Calculated properties

- Se12 Ta7 (space group C2/m): MGGAC electronic density of states near the Fermi level (within about 0.4 eV) 0.469 states/eV per atom
- Co1 Fe1 Mn2 N4 (space group I-4), substitutional cadmium impurity at the cobalt site, sublattice concentration 1/4: HSE06 ΔE_sub 1.7 eV
- Al1 Cu5 Pt4 (space group P-1): MACE-MPA-0 (machine-learned potential) bulk elastic modulus 171 GPa
- SrIn5 (space group Cmmm): PBEsol elastic Debye temperature θD 171.8 K
- Sr4ZnCdGe4O2S12 (space group P-4): PBEsol bulk elastic modulus 47 GPa
- Fe2 Ni5 Pt2 (space group C2/m), (001) surface, 18.7 Å thick film: r2SCAN electronic density of states near the Fermi level (within about 0.2 eV) 0.846 states/eV per atom, spin polarisation of the electronic states near the Fermi level -64.73 %, maximum local spin moment 3.282 μ_B
- SrAl (space group R-3m), (11-20) surface, 6.7 Å film: HSE03 calculated VBM–CBM gap 0.0 eV
- Mg1 Se1 Te5 Zn5 (space group P3m1), substitutional gold impurity at the magnesium site, sublattice concentration 1/4: HSE06 calculated widest band gap in the vicinity of the Fermi level 2.071 eV, calculated energy gap between occupied and unoccupied states 0.000 eV